| Formula | Symmetry | Case | Functional | Remark | Vacuum work function [eV] |
|---|---|---|---|---|---|
| PdIn2 | I4/mcm | (100) surface, 13.1 Å film | r2SCAN+D3(BJ) | - | 3.89 |
| Ir2PtGe4 | C2/m | (001) surface, 16.9 Å film | DFT-PBEsol | - | 4.78 |
| Al2Zr3O(001) | No. 213 | 7.3 Å slab | DFT-PBEsol | - | 3.56 |
| Ru4RhNi | P3m1 | (11-20) surface, 8.0 Å film | HISS | - | 4.35 |
| Rh2LaP2(100) | No. 129 | 6.2 Å slab | DFT-HSE06 | - | 3.73 |
| MnP-type PdGe(110) | - | 7.6 Å slab | r2SCAN+SOC | - | 4.51 |
| GaIn2Sc2N5(100) | No. 12 | 13.8 Å slab | BLYP | - | 4.63 |
| Ni5Co(101) | No. 123 | 9.5 Å slab | DFT-HSE06 | doubtful: the cells may be in different spin or electronic states, so their differences needn't come from the stated change | 4.03 |